Simulation summary

r2SCAN+rVV10 predicts that the band of the O-C stretch of CH3 bonded to O (mixed with the Si-O stretch of O bonded to C and Si; 3 modes per cell) at the reacting site after the step O-H* + Si(nPr)(OMe)3 → O-Si(OMe)3* + C3H8 on α-cristobalite SiO2(101) surface with 4.9 single silanol groups per nm² (1.6 nm² cell) (remark: such values missed their lab check in r2SCAN+rVV10; the product may have lower forms) has a lowest harmonic frequency in the band of 1087 cm⁻¹ and a maximum harmonic wavenumber among the band's modes of 1110 cm⁻¹.